Calculations on the gas-phase dissociation Si(OH)(OEt)3 → Si(OH)(OEt)2 + OEt with r2SCAN-D4//ωB97X-D3(BJ) (remark: not checked against measurements; a structure keeps a stray imaginary mode) yield a bond dissociation energy at 0 K of 4.94 eV.